Computed values

We ran PBE on InN2Y in R-3m and found that its compression modulus is 157 GPa. When Ba2ISb in P4/mmm ((001) plane strained biaxially by +2.4%, remaining dimensions unchanged) is calculated with PET-OMAD-S (machine-learned potential), the lowest zone-center optical phonon frequency (negative if imaginary) is 29.39 1/cm.